| formula | space group | case | functional | remark | result | expt. |
|---|---|---|---|---|---|---|
| Ba₂SrInN | P4/mmm, No. 123 | - | MACE-MPA-0 (machine-learned potential) | without LO-TO splitting | highest phonon wavenumber at q = 0 (without LO–TO splitting) 190 cm-1 | - |
| NbTiSiGe₃ | C2, No. 5 | - | PET-OMAD-S (machine-learned potential) | - | incompressibility 136 GPa | - |
| W2S3O3 | C2/m | - | HSEsol | doubtful | theoretical band-gap energy 0.24 eV | - |
| ZrTi₂AlIn₂ | I4/mmm, No. 139 | - | r2SCAN | - | crystal density 6.454 g/cm³; mean nearest-neighbour (NN) spacing 2.938 Å; lattice constant a 4.225 Å; c-axis lattice parameter 25.58 Å; mean bond length between the Al site and its 12 nearest neighbours 2.925 Å | - |
| MoAl₃ | P6₃/mmc, No. 194 | on the lattice of TiAl3 | vdW-DF3-opt2 | - | theoretical band-gap energy 0.00 eV | unstrained MoAl3 (phase not stated): band gap = 0 eV (metallic, no gap) |
| Zr3MoSi2Ge2 | Pmm2 | - | r2SCAN | - | density of states within about 0.2 eV of the Fermi energy 0.526 states/eV per atom | - |
| CsRbY2O4 | P-6m2 | - | r2SCAN | - | softest optical mode frequency at q = 0 (negative if unstable) 48.00 cm-1; ε_∞ (isotropic average) 3.641; long-wavelength index of refraction (isotropic average) 1.908; optical anisotropy Δn (n_e − n_o) -0.070 | - |
| BaSr2CaS4 | P2/m | - | DD-r2SCANH | - | theoretical band-gap energy 4.09 eV | - |
| InGa3Al2P6 | P3m1 | - | r2SCAN | - | formation energy from the elements -0.55 eV/atom | - |
| RbNa4CuO2Se | P4/mmm | on the lattice of KNa4CuO2Se | r2SCAN | - | mean nearest-neighbour (NN) spacing 2.272 Å; mean bond length between the Rb site and its 2 nearest neighbours 2.594 Å | - |
| Mo₂RhCo | Pmmm, No. 47 | +3.6% uniaxial strain along [001] | HSE06 | - | density of states within about 0.2 eV of the Fermi energy 0.398 states/eV per atom; avg. Fermi velocity v_F 6.646 10⁵ m/s; ΔE vs. the undeformed cell 24.01 meV per atom; uniaxial stress σ (positive in tension) 15.39 GPa | - |
| Th₂N₂Se | P3̄m1, No. 164 | +2% uniaxial strain along [1-100] | PBEsol+SOC | - | theoretical band-gap energy 1.18 eV | - |
| AuGeAs | R3m | - | MS2 | - | electron effective mass m* 0.16 m0 | - |
| HoCo3B2 | P6/mmm | +3% uniaxial strain along [11-20] | PBEsol+DMFT | - | largest long-lived d-shell local moment in the paramagnetic state 0.148 Bohr magnetons; maximum equal-time d-shell moment 1.419 Bohr magnetons; quasiparticle mass enhancement 1.323 | - |
| TiMoS₃Se | Cm, No. 8 | on the lattice of TiZrS3Se | HSE03 | - | largest on-site spin moment 1.656 Bohr magnetons | - |
| CsCu₂BiCl₆ | R3̄, No. 148 | at 1.5 GPa | r2SCAN | - | volumetric change -7.084 % | - |